Simulation summary

According to r²SCAN, the (211) facet of Ag24TaO4(PO4)7 (I23) has a specific surface energy of 0.52 J/m².
According to r²SCAN, the (11-20) surface of Nb2O3 (R-3c) has a specific surface energy of 0.70 J/m².